First-principles data

As2Se (C2/m) was studied in r2SCAN (remark: only rough, in a semimetal), where its intermediate principal plasma energy normalized to the largest equals 0.97.